Q: What does r2SCAN+rVV10 give for LaRhBi₃ (space group #57)?
A: The DOS at the Fermi level is 0.48 per eV per atom.

Task: estimate the r²SCAN result for LaMg11 (space group I41/amd).
Answer: DOS at the Fermi level 0.38 per eV per atom

Task: estimate the r²SCAN result for Mg₃Mo₂Al₁₈ (space group #227).
Answer: DOS at the Fermi level 0.28 per eV per atom

Q: What does r²SCAN give for Sc4ZrIn5 (space group P4/mmm)?
A: The DOS at the Fermi level is 0.50 per eV per atom.

Task: estimate the r²SCAN result for MnIrZn2 (space group I4/mmm).
Answer: DOS at the Fermi level 0.33 per eV per atom

Task: estimate the r²SCAN result for Sc2AgIn (space group P4/mmm).
Answer: DOS at the Fermi level 0.70 per eV per atom

Q: What does r2SCAN+rVV10 give for RbAmS₄ (space group #125)?
A: The DOS at the Fermi level is 0.46 per eV per atom.

Task: estimate the r2SCAN+rVV10 result for La₄AsTe₂Se (space group #10).
Answer: DOS at the Fermi level 0.46 per eV per atom

Task: estimate the r²SCAN result for Mg₁₄ZrSn (space group #38).
Answer: DOS at the Fermi level 0.44 per eV per atom

Q: What does r²SCAN give for La4Ru3 (space group C2/m)?
A: The DOS at the Fermi level is 0.53 per eV per atom.

Q: What does r²SCAN give for Zr₄GeSb (space group #124)?
A: The DOS at the Fermi level is 0.39 per eV per atom.

Task: estimate the r²SCAN result for BaCoSn₃ (space group #107).
Answer: DOS at the Fermi level 0.43 per eV per atom

Task: estimate the r²SCAN result for YPd₆Zn₆ (space group #71).
Answer: DOS at the Fermi level 0.38 per eV per atom

Q: What does r²SCAN give for LaAuIn₄ (space group #63)?
A: The DOS at the Fermi level is 0.38 per eV per atom.

Q: What does r²SCAN give for Cr2Se3 (space group P-1)?
A: The DOS at the Fermi level is 0.049 per eV per atom.

Q: What does r²SCAN give for Ag₄Au₄In (space group #139)?
A: The DOS at the Fermi level is 0.25 per eV per atom.

Q: What does r²SCAN give for YCu₄In₈ (space group #139)?
A: The DOS at the Fermi level is 0.33 per eV per atom.

Task: estimate the r²SCAN result for Sc₄BiPSe₂ (space group #10).
Answer: DOS at the Fermi level 0.47 per eV per atom

Q: What does r2SCAN+rVV10 give for TlCePdSe₃ (space group #11)?
A: The DOS at the Fermi level is 0.27 per eV per atom.

Q: What does r²SCAN give for TiNb₄Al (space group #11)?
A: The DOS at the Fermi level is 1.00 per eV per atom.

Task: estimate the r²SCAN result for Heusler Fe₂TiSn.
Answer: DOS at the Fermi level 0.55 per eV per atom

Q: What does r²SCAN give for HfTi₂C (space group #166)?
A: The DOS at the Fermi level is 0.69 per eV per atom.

Q: What does r²SCAN give for Ti2VMo3 (space group Cmmm)?
A: The DOS at the Fermi level is 1.45 per eV per atom.

Task: estimate the r²SCAN result for Y₄PdGa₃ (space group #25).
Answer: DOS at the Fermi level 0.74 per eV per atom

Task: estimate the r²SCAN result for RuCuZn₃ (space group #63).
Answer: DOS at the Fermi level 0.37 per eV per atom

Q: What does r²SCAN give for Pt6Zn8Ga (space group R-3)?
A: The DOS at the Fermi level is 0.36 per eV per atom.

Task: estimate the r2SCAN+U result for Ba₃Fe₂NbO₉ (space group #164).
Answer: DOS at the Fermi level 0.10 per eV per atom

Q: What does r²SCAN give for Nb2Se2S (space group P21/m)?
A: The DOS at the Fermi level is 0.37 per eV per atom.

Task: estimate the r²SCAN result for CrPd₅Cu₂ (space group #55).
Answer: DOS at the Fermi level 0.53 per eV per atom

Q: What does r²SCAN give for Pd₄Sb (space group #87)?
A: The DOS at the Fermi level is 0.46 per eV per atom.

Q: What does r²SCAN give for NaLi₃Ru₂O₆ (space group #12)?
A: The DOS at the Fermi level is 0.079 per eV per atom.

Task: estimate the r²SCAN result for La₆Au₅Sn (space group #65).
Answer: DOS at the Fermi level 0.69 per eV per atom